DFT results

Compound  Symmetry  System  Functional  Remark  Result
Pd6AgSb  No. 123  Li_{Ag}, 1 in 4  TM  -  electronic density of states near the Fermi level (within about 0.4 eV) 0.784 states/eV per atom
LaRhAl2  No. 63  (001) face, 10.9 Å film  r2SCAN  -  γ_surf 1.41 J/m²
YCuO3  Pbcm  Zn substituting for Cu, 1 in 8  r2SCAN  -  total spin magnetic moment of the cell 1 Bohr magnetons; maximum local spin moment 0.195 Bohr magnetons
Cu2PSe4  No. 121  (101) face, 4.8 Å film  PBEsol  -  γ_surf 0.27 J/m²
GdFe2B2  No. 139  neutral Vac_{Fe}, 25-atom cell, from the pure elements  optPBE-vdW  doubtful: it includes the strain energy of another functional's geometry  formation energy E_f 2.34 eV
InSbSeTe2  No. 166  isolated sheet, 2 layers  r²SCAN+D3(BJ)  -  EA 4.25 eV
SrCa3Al4O10  P1  -  N12  doubtful: it includes the strain energy of another functional's geometry  heat of formation -2.97 eV atom⁻¹
Zr5AlPb2  No. 15  Ga_{Al}, 1 in 4  r²SCAN+SOC  -  electronic density of states near the Fermi level (within about 0.4 eV) 0.881 states/eV per atom
KAgF3  No. 62  (100) face, 6.2 Å film  r2SCAN  -  electronic density of states near the Fermi level (within about 0.2 eV) 0.203 states/eV per atom
MgCd4S2Te3  No. 160  (11-20) face, 4.4 Å film  r2SCAN  -  EA 3.33 eV
BiSb5Te9  P3m1  neutral Sb vacancy (site 3 of 5), 45-atom cell  r²SCAN+D3(BJ)  doubtful: the moment doesn't fit the electron count, so bands are partly filled on this k-mesh  total spin magnetic moment of the cell 1.261 Bohr magnetons; maximum local spin moment 0.086 Bohr magnetons
In3AlAsSb3  No. 156  neutral As_{Sb} (site 1 of 3), 32-atom cell  r2SCAN  -  average displacement of first-nearest-neighbor atoms away from the defect site -0.122 Å; maximum atomic displacement in the host lattice 0.182 Å
Cs2HfBrI5  No. 107  neutral H_{i}, 36-atom cell  DD-r²SCANH  doubtful  total spin magnetic moment of the cell 1 Bohr magnetons
ScVAu4  P4/mmm  Ag substituting for Au (next to 5 Au, 4 Sc and 1 V), 1 in 16  WC  doubtful: it includes the strain energy of another functional's geometry  ΔE_sub 0.58 eV
Hf3CSb  Cmcm  Cl substituting for C, 1 in 6  HSEsol  -  electronic density of states near the Fermi level (within about 0.4 eV) 0.306 states/eV per atom
rutile VO2  -  (101) face, 7.2 Å film  r2SCAN  -  ⟨dNN⟩ 1.754 Å; film thickness t from the outermost nuclear positions 6.255 Å; shortest interatomic distance 1.668 Å